bcc niobium(111), film 4.7 angstroms in thickness by DFT-LDA → DOS within ~0.2 eV of E_F 0.884 states/eV per atom
Si6GeC3Sn2 [Cm] by DFT (r2SCAN) → mean atomic volume 17 A^3/atom